First-principles data

| Formula | Symmetry | Case | Method | Remark | Result |
|---|---|---|---|---|---|
| HfZr2C | R-3m, No. 166 | - | r2SCAN | - | mean atomic volume 18.6 Å3/atom |
| ScIn3Se6 | Pm, No. 6 | - | r²SCAN+rVV10 | - | calculated minimum direct band gap 1.14 eV |
| AuCrS2 | P6_3/mmc, No. 194 | - | r2SCAN | - | shear modulus G 33 GPa; elastic modulus 87 GPa |
| Fe2Se3 | Cmc2_1, No. 36 | - | r2SCAN | - | bulk elastic modulus 23 GPa |
| FeCoIr2 | P4mm, No. 99 | double counting: fixed, kelvin: 600 | r²SCAN+DMFT at 600 K with a fixed double counting | - | spectral weight on magnetic ions normalised to the total at the poorer edge of the DMFT energy gap, assigned 0 if there is no gap or a broad band sets it 0.00 % |
| ZrCo2Ag | P4/nmm, No. 129 | - | r2SCAN | - | mean atomic volume 15.2 Å3/atom |
| BeTe | F-43m, No. 216 | - | r²SCAN+rVV10 | - | mean atomic volume 22.4 Å3/atom |
| KLaReTcO6 | P2_1/m, No. 11 | - | HSE06 | - | net magnetization 0.00 μB per atom |
| PtSiO4 | I4_1/a, No. 88 | - | r2SCAN | - | net magnetization 0.00 μB per atom |
| In2Ge | I-4m2, No. 119 | - | r2SCAN | - | mean atomic volume 25.3 Å3/atom |
| Ni2MoO6 | P1, No. 1 | - | r²SCAN+U | - | maximum on-site magnetic moment 1.70 Bohr magnetons; volume magnetization μ_0M 0.00 T; energetic preference for ferromagnetism over the lowest-lying alternative ordering -24 meV per magnetic atom |
| K2Nb3SbO11 | C2/c | - | r2SCAN | - | E_form -2.56 eV/atom |
| K2CoN | I4/mcm | - | r2SCAN | - | maximum on-site magnetic moment 1.40 Bohr magnetons; volume magnetization μ_0M 0.00 T; energetic preference for ferromagnetism over the lowest-lying alternative ordering -280 meV per magnetic atom |
| (011)-oriented KFeO2 surface | Pbca, No. 61 | - | r2SCAN | perhaps lowered by a distortion | surface energy σ 0.89 J/m2 |
| Ni2CrOsO6 | R-3, No. 148 | - | r²SCAN+U | - | shear modulus G 110 GPa; elastic modulus 279 GPa |
| AlSn2Bi | R-3m, No. 166 | - | r²SCAN+rVV10 | - | theoretical density 6.04 g cm⁻³; energy relative to the most stable decomposition products 187 meV/atom; atomisation energy per atom 3.12 eV/atom; DOS at E_F 0.54 per eV per atom |